Computed values

- BaAlSn (space group P63/mmc): r2SCAN meta-GGA absorptive part of the interband relative permittivity at 3 eV 15, absorptive part of the interband relative permittivity at 5 eV 6.8
- orthorhombic AsCaMgPSr (space group Cmc21): r2SCAN+rVV10 energy above hull (E_hull) 1 meV atom⁻¹, cohesive energy per atom 3.80 eV per atom, crystallographic density D_x 3.39 g/cm^3
- tetragonal Al2MgSc3 (space group P4/mmm): r2SCAN meta-GGA G 41.8 GPa, Young's modulus 104 GPa, Poisson's ratio ν 0.25, crystallographic density D_x 2.89 g/cm^3, bulk modulus of elasticity 69.4 GPa, universal anisotropy 4.6
- orthorhombic AlCl4Fr (space group Pnma): r2SCAN+rVV10 mean atoms-in-molecules (AIM) basin volume for Fr 42.8 Å3, mean atoms-in-molecules (AIM) basin volume for Al 4.5 Å3, mean atoms-in-molecules (AIM) basin volume for Cl 36.0 Å3
- monoclinic F2MnN2 (space group C2/m): r2SCAN+rVV10 in-plane electron effective mass 2.0 mₑ, conduction-band density-of-states effective mass 5.2 mₑ, N_c at 300 K 2.9e+20 cm⁻³, separation between the lowest conduction band and the next one of the same spin 0.74 eV, energy distance to the bottom of the conduction band of opposite spin 0.01 eV, hole effective mass m_h* 4.6 mₑ
- Co3RuSb8 (space group P2/m): r2SCAN meta-GGA cell volume per atom 20.4 A^3/atom
- tetragonal AlCrMo (space group I4mm): r2SCAN meta-GGA absorptive part of the interband relative permittivity at 0.5 eV 24, absorptive part of the interband relative permittivity at 0.75 eV 25, absorptive part of the interband relative permittivity at 1 eV 27, absorptive part of the interband relative permittivity at 1.25 eV 28, absorptive part of the interband relative permittivity at 1.5 eV 29, absorptive part of the interband relative permittivity at 2 eV 29
- Cs2NbI5Br (space group I4mm): r2SCAN+rVV10 critical temperature for antiferromagnetic order 8.8 K, molecular-field ordering temperature 21 K, Weiss temperature θ_W -21 K, magnon band width 11 meV
- monoclinic Pd2YZn2 (space group P21/m): r2SCAN meta-GGA formation enthalpy -0.66 eV per atom
- Ca4Au3Ge (space group I4/mmm): r2SCAN meta-GGA G 24.7 GPa, Young's modulus 64.2 GPa, Poisson's ratio ν 0.30, crystallographic density D_x 7.25 g/cm^3, bulk modulus of elasticity 53.9 GPa, universal anisotropy 0.42
- Ba2In2Bi2Sb (space group C2/m): r2SCAN+rVV10 reflectivity for light of wavelength 450 nm 47 %, reflectivity for light of wavelength 550 nm 47 %, reflectivity for light of wavelength 633 nm 51 %, reflectivity for light of wavelength 650 nm 51 %
- AgGa2O2(PO4) (space group C2/c): r2SCAN meta-GGA cell volume per atom 12.7 A^3/atom